{"compound": "(010) monoclinic Cs₄RuO₄ surface", "space_group": "C2/m, No. 12", "system": "9.9 Å film", "method": "hybrid DFT (HSE06)", "surface energy [J/m^2]": 0.38}
{"compound": "Sr₂PtI", "system": "(010)-cut slab, about 9 Å thick (on the ordered crystal's own axes), with Cl for the outermost I", "method": "DFT-PBEsol", "nearest-neighbor distance averaged over all atoms [Å]": 2.951, "thickness t measured between outermost atomic centres [Å]": 6.770, "nearest-neighbor distance between a substituted site and the rest of the film [Å]": 2.927}
{"compound": "Nb3Te", "space_group": "Pm-3n", "system": "Mn substituting for Nb, 1 in 24", "method": "DFT-PBEsol", "density of electronic states g(E) within roughly 0.4 eV on either side of the Fermi level [states/eV per atom]": 0.569, "degree of spin polarisation around E_F [%]": 5.00, "total spin magnetic moment of the cell [Bohr magnetons]": 1.845, "maximum atom-resolved spin moment [Bohr magnetons]": 2.170}
{"compound": "orthorhombic Ag₂Cu₇Al₃", "space_group": "Imm2, No. 44", "system": "neutral Vac_Al (next to 2 Ag and 10 Cu), 36-atom cell", "method": "DFT-PBEsol", "density of electronic states g(E) within roughly 0.4 eV on either side of the Fermi level [states/eV per atom]": 0.302}
{"compound": "cubic YRhZn₄", "space_group": "F-43m, No. 216", "system": "neutral Vac_Rh, 24-atom cell, from the pure elements", "method": "DFT (LDA)", "remark": "doubtful: it includes the strain energy of another functional's geometry", "defect formation enthalpy ΔH_f [eV]": 2.94}
{"compound": "(100) orthorhombic Na₂PdSe₂ surface", "space_group": "Cmc2₁, No. 36", "system": "3.7 Å film", "method": "SCAN+rVV10", "remark": "doubtful: it includes the strain energy of another functional's geometry", "surface energy [J/m^2]": 0.72}
{"compound": "rhombohedral Sc₂VAlO₆", "space_group": "R3, No. 146", "system": "Mn_V, 1 in 4", "method": "PBEsol+SOC", "total spin magnetic moment of the cell [Bohr magnetons]": 9.996, "maximum atom-resolved spin moment [Bohr magnetons]": 4.168, "largest absolute orbital contribution to an atom's magnetic moment [Bohr magnetons]": 0.065}
{"compound": "(0001) trigonal Cu₃In₂ surface", "space_group": "P-3m1, No. 164", "system": "21.5 Å film", "method": "vdW-DF3-opt1", "remark": "doubtful", "density of electronic states g(E) within roughly 0.2 eV on either side of the Fermi level [states/eV per atom]": 0.332}
{"compound": "trigonal diniobium carbide", "space_group": "P-3m1, No. 164", "system": "Bi_Nb, 1 in 18", "method": "BLYP", "density of electronic states g(E) within roughly 0.4 eV on either side of the Fermi level [states/eV per atom]": 0.457}
{"compound": "cubic Co₂FeSi", "space_group": "Fm-3m, No. 225", "system": "Ga_Fe, 1 in 8", "method": "BEEF-vdW", "density of electronic states g(E) within roughly 0.4 eV on either side of the Fermi level [states/eV per atom]": 0.975, "degree of spin polarisation around E_F [%]": -64.95, "total spin magnetic moment of the cell [Bohr magnetons]": 40.22, "maximum atom-resolved spin moment [Bohr magnetons]": 2.819}
{"compound": "(101) tetragonal ordered CoIn₀.₂Al₀.₈ surface", "space_group": "P4/mmm, No. 123", "system": "11.1 Å film", "method": "DFT (r2SCAN)", "remark": "doubtful", "workfunction [eV]": 3.97}
{"compound": "(10-11) rhombohedral V₂WMo₂ surface", "space_group": "R-3m, No. 166", "system": "7.2 Å film", "method": "hybrid DFT (HSE06)", "density of electronic states g(E) within roughly 0.2 eV on either side of the Fermi level [states/eV per atom]": 0.676}